Crystal	Symmetry	Case	Functional	Remark	Result	experiment
Li2BiNbO6	R3, rhombohedral	-	r²SCAN	doubtful	hole eff. mass (directional harmonic avg.) 2.410 m₀	-
CdHgZn2Se4	P3m1	+2% biaxial strain in the (0001) plane	PET-OMAD-S (machine-learned potential)	-	elastic strain energy 5.734 meV/atom; mean in-plane stress σ_∥ (positive = tensile) 1.749 GPa	-
Pt3Zn5	Pmm2, orthorhombic	(001)-plane biaxial strain: +1.5%, cell clamped out of plane	PBE	-	average nearest-neighbor distance ⟨d_NN⟩ 2.653 angstrom; smallest first-neighbour distance of zinc 2.630 angstrom; longest center-to-vertex distance in the Zn coordination polyhedron 2.944 angstrom	-
alpha-CsPbBr3	-	under uniaxial strain of +1.2% in the [110] direction	rSCAN	-	effective mass of electrons 0.24 m₀	-
Nb2CN	P3m1, trigonal	-	PBE	-	unit-cell parameter a 3.294 angstrom; c lattice constant 5.828 angstrom; calculated density 6.424 g/cm^3; average nearest-neighbor distance ⟨d_NN⟩ 2.031 angstrom; smallest first-neighbour distance of nitrogen 2.031 angstrom; longest center-to-vertex distance in the N coordination polyhedron 2.101 angstrom	-
Sr2Ca2Sb2O	Imm2	-	PBEsol	-	volume 27 Å³/atom	-
LaPdFeGe2	F222	-0.8% biaxial strain in the (001) plane	PET-OMat-S (machine-learned potential)	-	elastic strain energy 0.731 meV/atom; mean in-plane stress σ_∥ (positive = tensile) -0.745 GPa	-
ScGe2BiSe5	P3m1, trigonal	(0001) plane strained biaxially by +1%	rev-vdW-DF2	-	unit-cell parameter a 3.944 angstrom; c lattice constant 16.97 angstrom; calculated density 5.766 g/cm^3; average nearest-neighbor distance ⟨d_NN⟩ 2.703 angstrom; smallest first-neighbour distance of bismuth 2.836 angstrom; longest center-to-vertex distance in the Bi coordination polyhedron 3.156 angstrom	-
Ba2CdB6O12	R-3, rhombohedral	applied [1-100]–[0001] shear of +1.5%	PBE	-	elastic strain energy 0.094 meV/atom; shear stress τ 0.163 GPa	-
Si2GeSn	R3m, rhombohedral	-	PBEsol	-	ΔE_f 0.1 eV per atom	-
MoAg	P-6m2, hexagonal	-	MACE-MPA-0 (machine-learned potential)	-	elastic stiffness constant C44 37.41 GPa; Poisson's ratio from the Hill-averaged bulk and shear moduli 0.422	-
ScYAl2O6	P4/mmm, tetragonal	-	SevenNet-l3i5 (machine-learned potential)	-	volume 10 Å³/atom	-
Pt4Tl2Bi3Br3	-	atomically thin sheet, lattice fixed to that of Pt4Tl2Bi3I3	RPBE	doubtful	IP 4.8 eV	-
Ba2PCl	R-3m	+3% uniaxial strain along [1-100]	PBE	-	calculated bandgap 1.0 eV	-
CaF2	Pmc21, orthorhombic	-	r²SCAN	-	ΔE_f -4.1 eV per atom	CaF2 (Fm-3m): formation enthalpy = -1220 kJ/mol (298 K)
Th2AsO2I	P4mm, tetragonal	-	PBEsol	-	lowest zone-center optical phonon frequency (negative if imaginary) 69.69 cm-1	-